Simulation summary

Compound & Space group & System & Functional & Remark & Result & measured \\
\hline
orthorhombic Mg$_3$ZrN$_3$F & Pmmm & temperature: 300 & Boltzmann equation in PET-MAD, on a structure that the potential relaxed and DFT didn't & - & share of the lattice thermal conductivity that is tunnelling between modes at 300 K by the Boltzmann equation in a learned potential 6 %; share of the heat-carrying phonons' scattering that is by four-phonon collisions at 300 K by the Boltzmann equation in a learned potential 11 %; free path beyond which half of the heat is carried at 300 K by the Boltzmann equation in a learned potential 19.4 nm & - \\
monoclinic potassium cyanamide & C2/m & - & DFT (r2SCAN) & - & volume 17.9 Å³/atom & - \\
cubic double perovskite strontium aluminum tantalate & - & - & DFT (r2SCAN) & - & static dielectric constant 23.3 & static permittivity = 12 \\
monoclinic Nd$_2$ReOs$_3$B$_4$ & C2 & - & DFT (r2SCAN) & - & volume 15.2 Å³/atom & - \\
schiavinatoite (NbBO$_4$) & - & temperature: 300 & DFT (r2SCAN) & - & lattice thermal conductivity in its best direction at 300 K by the Boltzmann equation in r2SCAN 45.87 W/(m K); lattice thermal conductivity in its worst direction at 300 K by the Boltzmann equation in r2SCAN 34.49 W/(m K); ratio of the best direction's lattice thermal conductivity to the worst's at 300 K by the Boltzmann equation in r2SCAN 1.33; mean lattice thermal conductivity with one isotope of each element at 300 K by the Boltzmann equation in r2SCAN 38.46 W/(m K); mean width of the phonons, as a share of their frequency, at 300 K by the Boltzmann equation in r2SCAN 0.7 %; share of the lattice thermal conductivity that is tunnelling between modes at 300 K by the Boltzmann equation in r2SCAN 1 % & - \\
trigonal NaSbB$_6$O$_{12}$ & P$\bar{3}$ & - & r2SCAN+rVV10 & - & volume 12.7 Å³/atom & - \\
rhombohedral CaAgAl$_2$ & R$\bar{3}$m & - & DFT (PBEsol) & - & magnetic moment 0.00 μB/atom & - \\
rhombohedral KSn$_2$SbTe$_4$ & R$\bar{3}$m & - & DFT (r2SCAN) & - & electronic permittivity 22.57 & - \\
La2Ga2I & P-6m2 & - & DFT (r2SCAN) & - & lowest optical vibration at Γ -18 cm⁻¹; highest vibration at Γ, without the longitudinal shift 257 cm⁻¹ & - \\
monoclinic Tl$_2$Hg$_3$Se$_4$ & C2/c & - & a fit to the RPA's screening (on r2SCAN's bands) & - & inverse range of the screening 1.20 Å⁻¹ & - \\
orthorhombic RbPSe$_2$ & Imm2 & - & hybrid DFT (HSE06) & - & magnetic moment 0.00 μB/atom & - \\
rhombohedral YSc$_3$(BO$_3$)$_4$ & R32 & - & r2SCAN+rVV10 & - & formation energy -3.33 eV/atom & - \\
orthorhombic KBi(IO$_3$)$_4$ & Pnc2 & - & hybrid DFT (HSE06) & - & calculated band gap 3.99 eV & - \\
orthorhombic Y$_2$WRuB$_4$ & Pmn2$_1$ & - & DFT (PBE) & - & calculated band gap 0.00 eV & - \\
antiperovskite Fe$_3$SnN & - & - & DFT (r2SCAN) & - & density 8.32 g/cm³; energy above competing phases 149 meV/atom; cohesive energy 4.33 eV/atom; states at Fermi level 0.58 per eV per atom & - \\
tetragonal lutetium tantalate & I4$_1$/amd & - & DFT (r2SCAN) & - & formation energy -3.37 eV/atom & - \\
monoclinic TaOIBr & C2/m & temperature: 300 & Boltzmann equation in r2SCAN+rVV10 & - & mean lattice thermal conductivity at 300 K by the Boltzmann equation in r2SCAN 11.47 W/(m K) & - \\
monoclinic lanthanum diselenide & P2$_1$/c & - & r2SCAN+rVV10 & - & formation energy -2.04 eV/atom & - \\
tetragonal ThTiO$_4$ & I4$_1$/amd & - & DFT (r2SCAN) & - & calculated band gap 4.33 eV & - \\
monoclinic pertechnetyl fluoride & P2$_1$/c & - & r2SCAN+rVV10 with independent particles and HSE06's gap, at 589 nm & - & birefringence at 589 nm, if that lies below the direct gap 0.215; refractive index at 589 nm, if that lies below the direct gap 2.08 & - \\
KSnF3 & P-1 & - & DFT (r2SCAN) & without LO-TO splitting & highest zone-center phonon 497 cm-1 & - \\
hexagonal YbCuSb & P6$_3$/mmc & - & DFT (r2SCAN) & - & density 8.89 g/cm³; energy above competing phases -24 meV/atom; cohesive energy 3.60 eV/atom & - \\
HoAlSiO & P4/nmm & - & DFT (PBEsol) & - & formation energy -1.65 eV/atom & - \\
tetragonal Rb$_2$(Cl$_3$)(ClO$_4$) & I$\bar{4}$2m & - & hybrid DFT (HSE06) & - & calculated band gap 4.51 eV & - \\